Simulation summary

r²SCAN gives CaNi2Al5 (Immm, #71) a wavelength of the dip in R(λ) of 600 nm and a reflectivity at the bottom of the spectral dip of 51 %.
r²SCAN gives La3Mg3Pd2In (P-62m) a wavelength of the dip in R(λ) of 400 nm and a reflectivity at the bottom of the spectral dip of 46 %.
r²SCAN predicts that Mg3PtSn (C2/m) has a wavelength of the dip in R(λ) of 670 nm and a reflectivity at the bottom of the spectral dip of 56 %.
r²SCAN+rVV10 gives Sn4As2P (I-42m, #121) a wavelength of the dip in R(λ) of 550 nm and a reflectivity at the bottom of the spectral dip of 45 %.
r²SCAN gives Ba3SrAu4 (Im-3m) a wavelength of the dip in R(λ) of 430 nm and a reflectivity at the bottom of the spectral dip of 11 %.
r²SCAN gives CoPdAl2 (P4/mmm, #123) a wavelength of the dip in R(λ) of 520 nm and a reflectivity at the bottom of the spectral dip of 34 %.
r²SCAN gives Mn2RhCu (Pmm2) a wavelength of the dip in R(λ) of 460 nm and a reflectivity at the bottom of the spectral dip of 55 %.
r²SCAN gives Fe3Ge (I4/mmm, #139) a wavelength of the dip in R(λ) of 520 nm and a reflectivity at the bottom of the spectral dip of 48 %.
r²SCAN predicts that SrMg2AuGa (I4mm) has a wavelength of the dip in R(λ) of 720 nm and a reflectivity at the bottom of the spectral dip of 63 %.
r²SCAN predicts that SrGa2Si2 (P-3m1, #164) has a wavelength of the dip in R(λ) of 570 nm and a reflectivity at the bottom of the spectral dip of 43 %.
r²SCAN predicts that Y6Al2CO (Fm-3m, #225) has a wavelength of the dip in R(λ) of 520 nm and a reflectivity at the bottom of the spectral dip of 49 %.
r²SCAN gives Pd2AuSn4 (R-3m, #166) a wavelength of the dip in R(λ) of 650 nm and a reflectivity at the bottom of the spectral dip of 60 %.
r²SCAN gives Sc4Ni2PtAu (R-3m, #166) a wavelength of the dip in R(λ) of 440 nm and a reflectivity at the bottom of the spectral dip of 31 %.
r²SCAN predicts that Ti2PTe (R3m, #160) has a wavelength of the dip in R(λ) of 610 nm and a reflectivity at the bottom of the spectral dip of 39 %.
r²SCAN gives ZrTiCoPd (P4mm) a wavelength of the dip in R(λ) of 480 nm and a reflectivity at the bottom of the spectral dip of 46 %.
r²SCAN predicts that Ba4MgZn (P4/mmm) has a wavelength of the dip in R(λ) of 490 nm and a reflectivity at the bottom of the spectral dip of 41 %.
r²SCAN predicts that Ta2RhPt (P4/mmm, #123) has a wavelength of the dip in R(λ) of 740 nm and a reflectivity at the bottom of the spectral dip of 54 %.
r²SCAN predicts that Ni2AgAl3 (P4/mmm, #123) has a wavelength of the dip in R(λ) of 540 nm and a reflectivity at the bottom of the spectral dip of 47 %.
r²SCAN predicts that Ba4CaMg3 (Pmmm, #47) has a wavelength of the dip in R(λ) of 460 nm and a reflectivity at the bottom of the spectral dip of 45 %.
r²SCAN+rVV10 gives Sr2PtCu (R3m, #160) a wavelength of the dip in R(λ) of 490 nm and a reflectivity at the bottom of the spectral dip of 33 %.
r²SCAN gives NbNiRhCu (I-4m2) a wavelength of the dip in R(λ) of 420 nm and a reflectivity at the bottom of the spectral dip of 52 %.
r²SCAN gives BaNi2Sn2 (C2/m, #12) a wavelength of the dip in R(λ) of 450 nm and a reflectivity at the bottom of the spectral dip of 34 %.
r²SCAN gives TaNbInC (P-6m2, #187) a wavelength of the dip in R(λ) of 720 nm and a reflectivity at the bottom of the spectral dip of 45 %.
r²SCAN+rVV10 gives SrSb (P6_3/mmc, #194) a wavelength of the dip in R(λ) of 640 nm and a reflectivity at the bottom of the spectral dip of 32 %.